Calculated properties

In diffusion along the Σ3(111)[1-10] symmetric tilt GB in fcc Cu was studied in r²SCAN (remark: this method missed its lab check), where its energy of the segregated solute minus that at its most stable site in bulk Cu equals 0.01 eV.